First-principles data

the reaction CoO(iPr-amd)* → Co(iPr-amd)* + O* on Co(0001) (iPr-amd: N,N'-diisopropylacetamidinate) was studied in rev-vdW-DF2 (remark: the saddle has no imaginary mode on a rigid slab; the barrier may be far too high, as the path may not begin at the reactant's lowest pose), where its Co-O distance in the transition state (breaking bond) equals 2.98 Å, its net Bader charge on the adsorbate in the transition state equals -1.26 e and its zero-point correction to the forward barrier equals -0.05 eV.